orthorhombic BeSiN₂ (beryllium silicon nitride) (Pna2₁, #33) by HSE06 -> calculated band gap 5.50 eV